Computed values

Crystal; Space group; Functional; Remark; Energy of formation [eV/atom]
orthorhombic WHf2Si2Ge; Cmmm; DFT (LDA); doubtful: it includes the strain energy of another functional's geometry; -0.3